DFT results

Compound  Space group  System  Theory  Remark  Result
cubic PtSbTe  No. 198  -  rMS-RPBEl  doubtful: it includes the strain energy of another functional's geometry  formation energy -0.44 eV/atom
hexagonal AuLaSi  No. 187  (11-20) face, 6.5 Å thick  MS1  -  density of states within about 0.2 eV of the Fermi level 0.580 states/eV per atom
Cs2SeF4Cl2  I4/m  (101) surface, 17.4 Å film  DFT-LDA  -  ionization potential 6.33 eV
orthorhombic Al3AgSc4  No. 47  substitutional zirconium impurity at the scandium site (Zr_Sc) (next to 8 Al), 1 out of 16  HSE  -  density of states within about 0.4 eV of the Fermi level 0.486 states/eV per atom
trigonal SnHf2S3Se3  No. 156  substitutional aluminum impurity at the tin site (Al_Sn), 1 out of 4  DFT-LDA  -  computed gap between filled and empty levels 0.000 eV
BaAg2SnS2Se2  C2  (100) surface, 4.1 Å film  r²SCAN  -  computed band gap 2.18 eV
tetragonal In5RuLa  No. 123  neutral vacant ruthenium site (Va_Ru), 28-atom simulation cell  r²SCAN  -  mean outward shift of the defect site's first shell of neighbours -0.014 Å; largest shift of a host atom 0.014 Å
monoclinic Pt5Rh2  No. 12  (001) face, 12.2 Å thick  r²SCAN  -  mean distance to the nearest neighbour 2.680 Å; distance between the film's outermost nuclei 10.97 Å; shortest distance between two atoms 2.642 Å
monoclinic Hf2Se3  No. 9  substitutional sulfur impurity at the selenium site (S_Se) (site 3 of 6), 1 out of 24  BEEF-vdW  doubtful: it includes the strain energy of another functional's geometry  substitution energy -0.69 eV
tetragonal AlZn2SrSi  No. 107  (100) face, 10.6 Å thick  SG4  doubtful: it includes the strain energy of another functional's geometry  surface energy 1.05 J/m2
triclinic Nb5Ta2HfN8  No. 1  -  SCAN+rVV10  doubtful: the average over energy may be far from the value at the Fermi level itself, and can even change the other way  density of states within about 0.4 eV of the Fermi level 0.244 states/eV per atom
orthorhombic SnCSi6  No. 24  -  HSE  -  computed band gap 0.45 eV
tetragonal ZnPt5  No. 123  -  GGA-PBEsol  -  density of states within about 0.4 eV of the Fermi level 1.064 states/eV per atom
KBiSSe  R3m  (11-20) surface, 4.2 Å film  GGA-PBEsol  -  electron affinity 2.34 eV
tetragonal CuPdHf  No. 123  -  GGA-PBEsol  -  volume 15.6 Å³/atom
Co2ZrP2  -  (100) slab, thickness: approx. 7 Å, indexing: ordered cell, substitution: Ni for outermost Co  GGA-PBEsol  -  density of states within about 0.2 eV of the Fermi level 0.610 states/eV per atom
trigonal Mo3W2Ta2P7  No. 156  neutral tantalum self-interstitial (Ta_i), 56-atom supercell, referenced to the pure elements  GAM  doubtful: it includes the strain energy of another functional's geometry  formation energy 4.09 eV
Sr2MgIn2  P4/mbm  (100) surface, 15.8 Å film  r²SCAN  -  work function 2.57 eV
La2AsTe  P4/mmm  (110) surface, 15.6 Å film  r²SCAN  -  surface energy 0.49 J/m2
cubic Mg2Ge  -  substitutional rhenium impurity at the magnesium site (Re_Mg), 1 out of 16  r²SCAN  doubtful: the moment doesn't fit the electron count, so bands are partly filled on this k-mesh  net spin moment of the cell 2.034 μB; largest spin moment on one atom 1.348 μB
cubic ZnNi4U  No. 216  substitutional lithium impurity at the zinc site (Li_Zn), 1 out of 4  HISS  -  density of states within about 0.4 eV of the Fermi level 0.643 states/eV per atom
monoclinic GaIn2P2As  No. 8  substitutional lead impurity at the indium site (Pb_In) (next to 1 As and 3 P), 1 out of 12  DFT-LDA  doubtful  net spin moment of the cell 0.011 μB; largest spin moment on one atom 0.001 μB
monoclinic Ga5In2P4As3  No. 8  neutral vacant gallium site (Va_Ga) (site 4 of 5), 28-atom supercell, referenced to the pure elements  r²SCAN  -  formation energy 4.40 eV
orthorhombic ZnMg2O3  No. 65  (010) face, 12.7 Å thick  N12-SX  -  computed band gap 3.08 eV